Simulation summary

orthorhombic Co4Y2SiGeAs2 [Amm2, #38]
functional: DFT-PBEsol
near-Fermi-level density of states (DOS, window half-width ≈ 0.4 eV): 0.663 states/eV per atom
spin polarisation in the vicinity of the Fermi level: 15.34 %
modulus of rigidity (Hill average): 73.24 GPa
E_VRH: 187.1 GPa
highest Γ-point phonon frequency of the simulation cell: 392.6 cm^-1
maximum local spin moment: 0.519 Bohr magnetons